Simulation summary

In2O3 in the amorphous state, O atom (bonded to 3 In; to 4 In without the defect; 3.37 Å from the defect) at an O vacancy (charge 0; the missing O was bonded to 4 In; nearest metals In at 2.0 Å, In at 2.2 Å, In at 2.5 Å, In at 2.5 Å and In at 3.4 Å) / LAK on r2SCAN geometries (remark: such values missed their lab check; a learned potential made the glass; it may ionize in a larger cell) / ¹⁷O NMR quadrupolar coupling parameter C_Q 4.85 MHz
one adsorbed Au atom on an Mo(100) substrate / RPBE (remark: the same calculation in r2SCAN+rVV10 missed its lab check on barriers) / lowest-barrier direction's hop activation energy 0.327 eV / hopping barrier in the direction with the second-lowest diffusion barrier 0.387 eV
monoclinic zirconia [P2_1/c, monoclinic], Sc at the Zr position neighboring Sc at the Zr position, charge -1, spin 1/2, about C1 symmetry, nucleus: Sc with 7 O at 2.06 to 2.27 Å, part of the defect, 2.15 Å from the atom with the most spin / DD-PBE0 on HSE06 geometries (remark: not checked against measurements; this charge is never the stable one) / ⁴⁵Sc quadrupolar coupling constant C_Q -4.35 MHz
amorphous indium tungsten oxide (In:W = 5:1 in atomic ratio) with interstitial hydrogen, realization no. 2 of the 165-atom cell, electron chemical potential at the CBM, atomic reference ½H2 / HSE06 (relaxed in HSE06) (remark: a learned potential made the glass; not checked against measurements; includes a lasting rearrangement of the glass) / defect formation energy at the lowest-energy site (q = -1, OH beside two trapped electrons) -0.41 eV
amorphous In-Zn oxide (In:Zn = 2:1), O atom (bonded to 2 In and 2 Zn; 3.15 Å from the defect) at interstitial H (charge -1; as H on metal; nearest metals In at 1.8 Å, In at 1.9 Å, Zn at 2.9 Å, In at 3.0 Å and In at 3.2 Å) / DFT-r2SCAN (remark: not checked against measurements; a learned potential made the glass; usually not the lowest form at this charge; without the cell's charged background, about 0.2 eV higher per unit of positive charge; with the core hole its sign may differ) / initial-state chemical shift of the O 1s binding energy from its mean in the defect-free film 0.36 eV / O 1s binding energy shift in the initial-state approximation, relative to the same atom without the defect 0.13 eV
TiN(111) with a complete NH monolayer at the would-be N positions, surface N atom (bonded to H and 3 Ti, and to Hf of the adsorbate; donating an H bond to Br; 0.1 Å above the adsorbate-free surface's top heavy atom; one of 3 alike) beside intact adsorbed HfBr4, adsorbed at an areal density of 1.08/nm² / RPBE ΔSCF on r2SCAN+rVV10 geometries (remark: its lab check passed, but had no case like this; an idealized termination) / N 1s BE (vs. E_F, one-point calibration to experiment) 396.77 eV / N 1s CLS relative to the substrate component -0.45 eV
O interstitial near the amorphous Hf0.5Zr0.5O2/amorphous SiO2 interface, z = 1.2 Å into a-Hf0.5Zr0.5O2 (z = 0 at interface 1), nearest bonded atoms 3 Zr at q = +1 and 3 Zr at q = -2 / HISS (remark: one site in one model; shallow levels aren't counted; includes a wider rearrangement of the stack; the defect moves or rebonds away from this site) / preferred charge state for a Fermi level at the valence band top of amorphous Hf0.5Zr0.5O2 1 e / stable charge state with the Fermi level at the conduction band minimum of a-Hf0.5Zr0.5O2 -2 e
amorphous oxide of In and Zn in the atomic ratio 1:2, O atom (bonded to 1 In and 3 Zn; 2.90 Å from the defect) at an O vacancy (charge 0; the missing O was bonded to 4 Zn; nearest metals Zn at 1.6 Å, Zn at 1.7 Å, Zn at 1.8 Å, Zn at 2.4 Å and Zn at 3.4 Å) / DFT-r2SCAN (remark: such values missed their lab check; a learned potential made the glass) / ¹⁷O NMR quadrupolar coupling parameter C_Q 1.99 MHz / electric field gradient asymmetry parameter 0.39
α-cristobalite SiO2(101) with 4.9 single silanols per nm², band of the Hf-O stretch of O bonded to Hf and Si (mixed with the Si-O stretch of O bonded to Hf and Si; one mode per cell) at the reacting site after the step Hf-O-H* + SiMe3(NMe2) → Hf-O-SiMe3* + HNMe2 (earlier: HfCl4 binds at O-H and loses Cl as HCl, then H2O replaces the grafted group's Cl with OH, releasing HCl (three times)), 1.6 nm² cell / rev-vdW-DF2 (remark: another conformer than in r2SCAN+rVV10; the product may have lower forms) / average interatomic distance in the bonds that stretch 1.926 angstrom
dissociation of adsorbed O2 into 2 O adatoms on Ir(111) at a Cp coverage of 1.2 nm⁻², surface cell area 1.61 nm² / rev-vdW-DF2 (remark: this method missed its lab check on clean surfaces' barriers; the clean surface's cell may differ in width) / change in apparent activation energy relative to the clean surface, both measured from the gas phase -0.05 eV
gaseous Co(iPr-amd)2⁻, triplet, anion of: bis(N,N'-diisopropylacetamidinato)cobalt / ωB97X-D3(BJ) (remark: the ion is at best metastable) / smallest cobalt–nitrogen internuclear separation (central atom to ligand) 2.014 angstrom / longest center-to-ligand Co–N distance 2.433 angstrom / N-Co-N bond angle (min.) 59 deg / widest N–Co–N angle 159 deg
monoclinic HfO2 [P21/c], S on O's site next to W on Hf's site, in its lowest form at each charge / DFT-HSE06 (remark: its two charges lie on unlike sites or axes; not checked against measurements) / (2+/1+) double donor level above the valence band 2.72 eV / d(E_T − E_V)/dp, +2/+1 level 62 meV/GPa / pressure coefficient of E_C − ε(+2/+1) -62 meV/GPa